Calculated properties

A7 P (R-3m) (r2SCAN structure) was studied in HSE06 + Boltzmann transport with a constant mean free path (remark: the same calculation in r2SCAN missed its lab check; without dispersion, so weakly bound layers or chains may lie too far apart; the mean Hall coefficient's sign depends on the scattering that is assumed), where its low-field Hall coefficient R_0 for H ∥ a at T = 295 K equals -3.93 ×10⁻¹⁰ m³/C, its low-field ordinary Hall coefficient R_H at 295 K for B ∥ c equals -4.02 ×10⁻¹⁰ m³/C and its orientationally averaged weak-field ordinary Hall coefficient at 295 K equals -3.96 ×10⁻¹⁰ m³/C.

cubic CaPtSi (P213, no. 198) (at the r2SCAN equilibrium geometry) was studied in r²SCAN + Boltzmann transport with a constant mean free path (remark: this method missed its lab check), where its weak-field ordinary Hall coefficient at 295 K equals 9.12 ×10⁻¹⁰ m³/C.

B2 YRh (Pm-3m, no. 221) (at the r2SCAN equilibrium geometry) was studied in r²SCAN+SOC + Boltzmann transport with a constant relaxation time (remark: the same calculation in r2SCAN missed its lab check on Hall coefficients for a constant mean free path; the mean Hall coefficient's sign depends on the scattering that is assumed), where its weak-field ordinary Hall coefficient at 295 K equals -0.084 ×10⁻¹⁰ m³/C.

Within r²SCAN + Boltzmann transport with a constant mean free path, ReCoB (Pnma) (r2SCAN structure, axes b < a < c) (remark: this method missed its lab check; a component's sign depends on the scattering that is assumed; so anisotropic that a polycrystal's value can lie far from the mean) is found to have a low-field Hall coefficient R_0 for H ∥ a at T = 295 K of -1.26 ×10⁻¹⁰ m³/C, a weak-field ordinary Hall coefficient at 295 K with the magnetic field along the b axis of -5.24 ×10⁻¹⁰ m³/C, a low-field ordinary Hall coefficient R_H at 295 K for B ∥ c of 0.567 ×10⁻¹⁰ m³/C and an orientationally averaged weak-field ordinary Hall coefficient at 295 K of -1.98 ×10⁻¹⁰ m³/C.

tetragonal Na2Ca2Ta3O10 (I4/mmm, no. 139) (at the r2SCAN equilibrium geometry) was studied in HSE06 + Boltzmann transport with a constant relaxation time (remark: the same calculation in r2SCAN missed its lab check on Hall coefficients for a constant mean free path; the mean Hall coefficient's sign depends on the scattering that is assumed; may not be converged; so anisotropic that a polycrystal's value can lie far from the mean; numerically unsure, as it hardly conducts in one direction), where its low-field Hall coefficient R_0 for H ∥ a at T = 295 K equals 45.3 ×10⁻¹⁰ m³/C, its low-field ordinary Hall coefficient R_H at 295 K for B ∥ c equals -14.0 ×10⁻¹⁰ m³/C and its orientationally averaged weak-field ordinary Hall coefficient at 295 K equals 25.6 ×10⁻¹⁰ m³/C.

Within PBEsol + Boltzmann transport with a constant mean free path, cubic LiPtAl2 (Fm-3m, no. 225) (at the r2SCAN equilibrium geometry) (remark: the same calculation in r2SCAN missed its lab check) is found to have a weak-field ordinary Hall coefficient at 295 K of 2.27 ×10⁻¹⁰ m³/C.

Within HSE06 + Boltzmann transport with a constant mean free path, YAgSi (P-62m) (r2SCAN structure) (remark: the same calculation in r2SCAN missed its lab check; so anisotropic that a polycrystal's value can lie far from the mean) is found to have a low-field Hall coefficient R_0 for H ∥ a at T = 295 K of -65.0 ×10⁻¹⁰ m³/C, a low-field ordinary Hall coefficient R_H at 295 K for B ∥ c of 112 ×10⁻¹⁰ m³/C and an orientationally averaged weak-field ordinary Hall coefficient at 295 K of -6.09 ×10⁻¹⁰ m³/C.

orthorhombic TiRhSi (Pnma, no. 62) (structure optimized with r2SCAN, axes chosen so that c > a > b) was studied in r²SCAN + Boltzmann transport with a constant relaxation time (remark: this method missed its lab check on Hall coefficients for a constant mean free path; a component's sign depends on the scattering that is assumed), where its low-field Hall coefficient R_0 for H ∥ a at T = 295 K equals 0.458 ×10⁻¹⁰ m³/C, its weak-field ordinary Hall coefficient at 295 K with the magnetic field along the b axis equals 2.99 ×10⁻¹⁰ m³/C, its low-field ordinary Hall coefficient R_H at 295 K for B ∥ c equals 0.994 ×10⁻¹⁰ m³/C and its orientationally averaged weak-field ordinary Hall coefficient at 295 K equals 1.48 ×10⁻¹⁰ m³/C.

Within r²SCAN + Boltzmann transport with a constant relaxation time, La5Ru3Al2 (I213) (r2SCAN structure) (remark: this method missed its lab check on Hall coefficients for a constant mean free path) is found to have a weak-field ordinary Hall coefficient at 295 K of 1.21 ×10⁻¹⁰ m³/C.

hexagonal Cs7O (P-6m2, no. 187) (at the r2SCAN equilibrium geometry) was studied in LAK + Boltzmann transport with a constant mean free path (remark: the same calculation in r2SCAN missed its lab check), where its low-field Hall coefficient R_0 for H ∥ a at T = 295 K equals -21.3 ×10⁻¹⁰ m³/C, its low-field ordinary Hall coefficient R_H at 295 K for B ∥ c equals -0.277 ×10⁻¹⁰ m³/C and its orientationally averaged weak-field ordinary Hall coefficient at 295 K equals -14.3 ×10⁻¹⁰ m³/C.

cubic CaTl3 (Pm-3m, no. 221) was studied in r²SCAN + Boltzmann transport with electron-phonon scattering (remark: this method missed its lab check on Hall coefficients for a constant mean free path), where its weak-field ordinary Hall coefficient at 295 K equals -0.837 ×10⁻¹⁰ m³/C and its μ_Hall (T = 295 K, e-ph scattering only) equals 4.7 cm² V⁻¹ s⁻¹.

Within PBEsol + Boltzmann transport with a constant relaxation time, hexagonal NbRh3 (P63/mmc, no. 194) (at the r2SCAN equilibrium geometry) (remark: the same calculation in r2SCAN missed its lab check on Hall coefficients for a constant mean free path; may not be converged) is found to have a low-field Hall coefficient R_0 for H ∥ a at T = 295 K of 2.02 ×10⁻¹⁰ m³/C, a low-field ordinary Hall coefficient R_H at 295 K for B ∥ c of 4.62 ×10⁻¹⁰ m³/C and an orientationally averaged weak-field ordinary Hall coefficient at 295 K of 2.89 ×10⁻¹⁰ m³/C.

Within r²SCAN+SOC + Boltzmann transport with a constant relaxation time, Nb2AlC MAX phase (P63/mmc) (r2SCAN structure) (remark: the same calculation in r2SCAN missed its lab check on Hall coefficients for a constant mean free path; so anisotropic that a polycrystal's value can lie far from the mean) is found to have a low-field Hall coefficient R_0 for H ∥ a at T = 295 K of -4.13 ×10⁻¹⁰ m³/C, a low-field ordinary Hall coefficient R_H at 295 K for B ∥ c of -0.340 ×10⁻¹⁰ m³/C and an orientationally averaged weak-field ordinary Hall coefficient at 295 K of -2.87 ×10⁻¹⁰ m³/C.

BaPdSi (P213) (r2SCAN structure) was studied in r²SCAN + Boltzmann transport with a constant mean free path (remark: this method missed its lab check), where its weak-field ordinary Hall coefficient at 295 K equals 15.0 ×10⁻¹⁰ m³/C.

LaIr2B2C (I4/mmm) (r2SCAN structure) was studied in PBEsol + Boltzmann transport with a constant relaxation time (remark: the same calculation in r2SCAN missed its lab check on Hall coefficients for a constant mean free path), where its low-field Hall coefficient R_0 for H ∥ a at T = 295 K equals 3.47 ×10⁻¹⁰ m³/C, its low-field ordinary Hall coefficient R_H at 295 K for B ∥ c equals 0.955 ×10⁻¹⁰ m³/C and its orientationally averaged weak-field ordinary Hall coefficient at 295 K equals 2.63 ×10⁻¹⁰ m³/C.

hexagonal ZrReSi (P-62m, no. 189) (at the r2SCAN equilibrium geometry) was studied in LAK + Boltzmann transport with a constant mean free path (remark: the same calculation in r2SCAN missed its lab check; so anisotropic that a polycrystal's value can lie far from the mean), where its low-field Hall coefficient R_0 for H ∥ a at T = 295 K equals 10.6 ×10⁻¹⁰ m³/C, its low-field ordinary Hall coefficient R_H at 295 K for B ∥ c equals 34.6 ×10⁻¹⁰ m³/C and its orientationally averaged weak-field ordinary Hall coefficient at 295 K equals 18.6 ×10⁻¹⁰ m³/C.

Within r²SCAN + Boltzmann transport with a constant relaxation time, orthorhombic Sc3OsC4 (Immm, no. 71) (r²SCAN geometry, a < b < c setting) (remark: this method missed its lab check on Hall coefficients for a constant mean free path; the mean Hall coefficient's sign depends on the scattering that is assumed; so anisotropic that a polycrystal's value can lie far from the mean) is found to have a low-field Hall coefficient R_0 for H ∥ a at T = 295 K of -1.41 ×10⁻¹⁰ m³/C, a weak-field ordinary Hall coefficient at 295 K with the magnetic field along the b axis of 3.19 ×10⁻¹⁰ m³/C, a low-field ordinary Hall coefficient R_H at 295 K for B ∥ c of -0.243 ×10⁻¹⁰ m³/C and an orientationally averaged weak-field ordinary Hall coefficient at 295 K of 0.511 ×10⁻¹⁰ m³/C.

Within LAK + Boltzmann transport with a constant relaxation time, orthorhombic CaPdIn (Pnma, no. 62) (structure optimized with r2SCAN, axes chosen so that c > a > b) (remark: the same calculation in r2SCAN missed its lab check on Hall coefficients for a constant mean free path; a component's sign depends on the scattering that is assumed; so anisotropic that a polycrystal's value can lie far from the mean) is found to have a low-field Hall coefficient R_0 for H ∥ a at T = 295 K of 5.02 ×10⁻¹⁰ m³/C, a weak-field ordinary Hall coefficient at 295 K with the magnetic field along the b axis of 1.71 ×10⁻¹⁰ m³/C, a low-field ordinary Hall coefficient R_H at 295 K for B ∥ c of 1.75 ×10⁻¹⁰ m³/C and an orientationally averaged weak-field ordinary Hall coefficient at 295 K of 2.83 ×10⁻¹⁰ m³/C.

V3Co (Pm-3n) (r2SCAN structure) was studied in LAK + Boltzmann transport with a constant relaxation time (remark: the same calculation in r2SCAN missed its lab check on Hall coefficients for a constant mean free path), where its weak-field ordinary Hall coefficient at 295 K equals 1.36 ×10⁻¹⁰ m³/C.

Within r²SCAN + Boltzmann transport with a constant mean free path, T2-Mo5SiB2 (at the r2SCAN equilibrium geometry) (remark: this method missed its lab check; the bands' parts of the mean Hall coefficient nearly cancel, so unequal scattering could change even its sign) is found to have a low-field Hall coefficient R_0 for H ∥ a at T = 295 K of -0.385 ×10⁻¹⁰ m³/C, a low-field ordinary Hall coefficient R_H at 295 K for B ∥ c of -0.653 ×10⁻¹⁰ m³/C and an orientationally averaged weak-field ordinary Hall coefficient at 295 K of -0.474 ×10⁻¹⁰ m³/C.

hexagonal CsC8 (P6/mmm, no. 191) (at the r2SCAN equilibrium geometry) was studied in LAK + Boltzmann transport with a constant mean free path (remark: the same calculation in r2SCAN missed its lab check; so anisotropic that a polycrystal's value can lie far from the mean), where its low-field Hall coefficient R_0 for H ∥ a at T = 295 K equals -7.86 ×10⁻¹⁰ m³/C, its low-field ordinary Hall coefficient R_H at 295 K for B ∥ c equals 1.40 ×10⁻¹⁰ m³/C and its orientationally averaged weak-field ordinary Hall coefficient at 295 K equals -4.77 ×10⁻¹⁰ m³/C.

Within HSE06 + Boltzmann transport with a constant mean free path, cubic perovskite SrNbO3 (Pm-3m, no. 221) (at the r2SCAN equilibrium geometry) (remark: the same calculation in r2SCAN missed its lab check) is found to have a weak-field ordinary Hall coefficient at 295 K of -3.09 ×10⁻¹⁰ m³/C.

Within LAK + Boltzmann transport with a constant mean free path, C54 TiSi2 (r²SCAN geometry, a < b < c setting) (remark: the same calculation in r2SCAN missed its lab check; the mean Hall coefficient's sign depends on the scattering that is assumed) is found to have a low-field Hall coefficient R_0 for H ∥ a at T = 295 K of 1.97 ×10⁻¹⁰ m³/C, a weak-field ordinary Hall coefficient at 295 K with the magnetic field along the b axis of 1.60 ×10⁻¹⁰ m³/C, a low-field ordinary Hall coefficient R_H at 295 K for B ∥ c of 2.17 ×10⁻¹⁰ m³/C and an orientationally averaged weak-field ordinary Hall coefficient at 295 K of 1.92 ×10⁻¹⁰ m³/C.

Nb3B4 (Immm) (r2SCAN structure, axes a < b < c) was studied in LAK + Boltzmann transport with a constant mean free path (remark: the same calculation in r2SCAN missed its lab check), where its low-field Hall coefficient R_0 for H ∥ a at T = 295 K equals -2.68 ×10⁻¹⁰ m³/C, its weak-field ordinary Hall coefficient at 295 K with the magnetic field along the b axis equals -0.137 ×10⁻¹⁰ m³/C, its low-field ordinary Hall coefficient R_H at 295 K for B ∥ c equals -1.40 ×10⁻¹⁰ m³/C and its orientationally averaged weak-field ordinary Hall coefficient at 295 K equals -1.40 ×10⁻¹⁰ m³/C.

tetragonal YRh2B2C (I4/mmm, no. 139) (at the r2SCAN equilibrium geometry) was studied in r²SCAN+SOC + Boltzmann transport with a constant mean free path (remark: the same calculation in r2SCAN missed its lab check), where its low-field Hall coefficient R_0 for H ∥ a at T = 295 K equals 3.14 ×10⁻¹⁰ m³/C, its low-field ordinary Hall coefficient R_H at 295 K for B ∥ c equals 3.40 ×10⁻¹⁰ m³/C and its orientationally averaged weak-field ordinary Hall coefficient at 295 K equals 3.23 ×10⁻¹⁰ m³/C.

orthorhombic Zr3NiO (Cmcm, no. 63) (r2SCAN cell and atomic positions, with b > c > a) was studied in HSE06 + Boltzmann transport with a constant mean free path (remark: the same calculation in r2SCAN missed its lab check; a component's sign depends on the scattering that is assumed), where its low-field Hall coefficient R_0 for H ∥ a at T = 295 K equals -2.04 ×10⁻¹⁰ m³/C, its weak-field ordinary Hall coefficient at 295 K with the magnetic field along the b axis equals -2.54 ×10⁻¹⁰ m³/C, its low-field ordinary Hall coefficient R_H at 295 K for B ∥ c equals 1.66 ×10⁻¹⁰ m³/C and its orientationally averaged weak-field ordinary Hall coefficient at 295 K equals -0.974 ×10⁻¹⁰ m³/C.

orthorhombic ScRhSi (Pnma, no. 62) (structure optimized with r2SCAN, axes chosen so that c > a > b) was studied in r²SCAN+SOC + Boltzmann transport with a constant relaxation time (remark: the same calculation in r2SCAN missed its lab check on Hall coefficients for a constant mean free path; the mean Hall coefficient's sign depends on the scattering that is assumed), where its low-field Hall coefficient R_0 for H ∥ a at T = 295 K equals 2.34 ×10⁻¹⁰ m³/C, its weak-field ordinary Hall coefficient at 295 K with the magnetic field along the b axis equals 1.67 ×10⁻¹⁰ m³/C, its low-field ordinary Hall coefficient R_H at 295 K for B ∥ c equals -3.21 ×10⁻¹⁰ m³/C and its orientationally averaged weak-field ordinary Hall coefficient at 295 K equals 0.267 ×10⁻¹⁰ m³/C.

Mo3Ir (Pm-3n) (r2SCAN structure) was studied in HSE06 + Boltzmann transport with a constant relaxation time (remark: the same calculation in r2SCAN missed its lab check on Hall coefficients for a constant mean free path; the lattice has imaginary phonons at 295 K in one or more functionals; the mean Hall coefficient's sign depends on the scattering that is assumed), where its weak-field ordinary Hall coefficient at 295 K equals -2.45 ×10⁻¹⁰ m³/C.

Within r²SCAN + Boltzmann transport with a constant relaxation time, MgZn2-type CsNa2 (at the r2SCAN equilibrium geometry) (remark: this method missed its lab check on Hall coefficients for a constant mean free path) is found to have a low-field Hall coefficient R_0 for H ∥ a at T = 295 K of -7.94 ×10⁻¹⁰ m³/C, a low-field ordinary Hall coefficient R_H at 295 K for B ∥ c of 1.67 ×10⁻¹⁰ m³/C and an orientationally averaged weak-field ordinary Hall coefficient at 295 K of -4.74 ×10⁻¹⁰ m³/C.

Within HSE06 + Boltzmann transport with a constant relaxation time, LaNi2Si (R-3m) (r2SCAN structure) (remark: the same calculation in r2SCAN missed its lab check on Hall coefficients for a constant mean free path; so anisotropic that a polycrystal's value can lie far from the mean) is found to have a low-field Hall coefficient R_0 for H ∥ a at T = 295 K of 1.82 ×10⁻¹⁰ m³/C, a low-field ordinary Hall coefficient R_H at 295 K for B ∥ c of 3.14 ×10⁻¹⁰ m³/C and an orientationally averaged weak-field ordinary Hall coefficient at 295 K of 2.26 ×10⁻¹⁰ m³/C.

tetragonal Sc2MgGa2 (P4/mbm, no. 127) (at the r2SCAN equilibrium geometry) was studied in r²SCAN + Boltzmann transport with a constant relaxation time (remark: this method missed its lab check on Hall coefficients for a constant mean free path), where its low-field Hall coefficient R_0 for H ∥ a at T = 295 K equals 2.69 ×10⁻¹⁰ m³/C, its low-field ordinary Hall coefficient R_H at 295 K for B ∥ c equals -1.46 ×10⁻¹⁰ m³/C and its orientationally averaged weak-field ordinary Hall coefficient at 295 K equals 1.31 ×10⁻¹⁰ m³/C.

monoclinic AuAl (P21/m, no. 11) (structure optimized with r2SCAN, axes chosen so that c > a > b) was studied in HSE06 + Boltzmann transport with a constant relaxation time (remark: the same calculation in r2SCAN missed its lab check on Hall coefficients for a constant mean free path; a component's sign depends on the scattering that is assumed; so anisotropic that a polycrystal's value can lie far from the mean), where its orientationally averaged weak-field ordinary Hall coefficient at 295 K equals -0.093 ×10⁻¹⁰ m³/C.